Calculated properties

the aqueous cleavage of the Sc-O bond of ScCl2(H2O)-OSc(OH)2(H2O) (a cluster model of Sc2O3) by H2O2 (keeping its O-O bond), 3 further explicit waters, etchant at 1 mol/L, a path on which the metal first binds the new group by ωB97M-V/SMD//B3LYP-D4 (remark: this method missed its lab check; includes the metal's uptake of water; the metal may hold too few waters; forms with a further bridge, which can be much lower, were left out) → electronic energy of the product complex relative to the separated reactants -154.6 kJ/mol
the aqueous cleavage of the B-O bond of B(OH)2-OSi(OH)3 (a cluster model of borosilicate glass) by water (helped by H3PO4), 3 further explicit waters, etchant at 1 mol/L, associative path by ωB97M-V/SMD//B3LYP-D4 (remark: this method missed its lab check) → electronic energy of the product complex relative to the separated reactants -53.0 kJ/mol
Si–Ge bond cleavage in SiH2(GeH3)-GeH3 (a cluster model of SiGe) by F⁻ in aqueous solution, 4 further explicit waters, etchant at 1 mol/L, associative path by ωB97M-V/SMD//B3LYP-D4 (remark: this method missed its lab check) → electronic energy of the product complex relative to the separated reactants -69.3 kJ/mol
the aqueous cleavage of the Hf-O bond of Hf(OH)3-OZr(OH)3 (a cluster model of doped or mixed HfO2) by HF2⁻, 3 further explicit waters, etchant at 1 mol/L, a path on which the metal first binds the new group by ωB97M-V/SMD//B3LYP-D4 (remark: this method missed its lab check; includes the metal's uptake of water; the metal may hold too few waters; forms with a further bridge, which can be much lower, were left out) → electronic energy of the product complex relative to the separated reactants -226.0 kJ/mol
the aqueous cleavage of the Si-N bond of Si(NH2)(OH)2-N(SiH3)2 (a cluster model of silicon nitride) by HF with H3PO4, 3 further explicit waters, etchant at 1 mol/L, its parts already together, associative path by ωB97M-V/SMD//B3LYP-D4 (remark: this method missed its lab check) → electronic energy of the product complex relative to the separated reactants -142.4 kJ/mol
aqueous oxidation of the Si-H bond of SiF3-H by peracetic acid with HF, 3 further explicit waters, etchant at 1 mol/L, its parts already together, multistep oxidation by ωB97M-V/SMD//B3LYP-D4 (remark: this method missed its lab check) → electronic energy of the product complex relative to the separated reactants -549.0 kJ/mol
aqueous-phase reaction of OH⁻ with SiH(SiH3)2-SiH3 (Si cluster model) that breaks the Si-Si bond, 6 further explicit waters, etchant at 1 mol/L, associative path by ωB97M-V/SMD//B3LYP-D4 (remark: this method missed its lab check) → electronic energy of the product complex relative to the separated reactants -110.5 kJ/mol
Si–O bond-breaking reaction of the SiO2 model cluster Si(OSiH3)2(OH)-OH with HF and H3PO4 in water, 3 further explicit waters, etchant at 1 mol/L, its parts already together, associative path by ωB97M-V/SMD//B3LYP-D4 (remark: this method missed its lab check) → electronic energy of the product complex relative to the separated reactants -62.4 kJ/mol
the aqueous cleavage of the Si-O bond of SiF-O at a corner of the prism Si6O9, on the edge between its two triangles, whose other corners bear H (a cluster model of SiO2) by water (helped by H3PO4), 3 further explicit waters, etchant at 1 mol/L, associative path by ωB97M-V/SMD//B3LYP-D4 (remark: this method missed its lab check) → electronic energy of the product complex relative to the separated reactants -39.5 kJ/mol
the aqueous cleavage of the Si-Sb bond of SiH2(OH)-SbH2 (a cluster model of antimony-doped silicon) by NH2O⁻, 3 further explicit waters, etchant at 1 mol/L, associative path by ωB97M-V/SMD//B3LYP-D4 (remark: this method missed its lab check) → electronic energy of the product complex relative to the separated reactants -130.8 kJ/mol
Si-O bond rupture in the Si(C6H5)(OH)2-OSiH3 model cluster by H3PO4-assisted water attack in aqueous solution, representing a low-k film or a silane monolayer, 3 further explicit waters, etchant at 1 mol/L, associative path by ωB97M-V/SMD//B3LYP-D4 (remark: this method missed its lab check) → electronic energy of the product complex relative to the separated reactants -33.3 kJ/mol
Si(OH)3-Si(SiH3)(GeH3)2/OH⁻ etch reaction (SiGe cluster model, Si-Si bond breaking, aqueous), 3 further explicit waters, etchant at 1 mol/L, associative path by ωB97M-V/SMD//B3LYP-D4 (remark: this method missed its lab check) → electronic energy of the product complex relative to the separated reactants -178.3 kJ/mol